DFT results

## Mg3Be8Al6GeSiN16 [P3m1]
HSE06 results
HSE06 Fermi surface complexity factor for electrons: 1.2
smallest principal electron effective mass (HSE06): 0.48 m_e
maximum eigenvalue of the electron effective mass tensor at the HSE06 level: 1.49 m_e
minimum vertical separation between the two lowest conduction bands near the CBM (HSE06): 0.14 eV
assured electron complexity factor (HSE06): 1.2
assured electron DOS mass m_de calculated with the HSE06 hybrid functional: 0.68 m_e

## Hf11Al3B16 [P-6m2]
r²SCAN results
theoretical E_g: 0.00 eV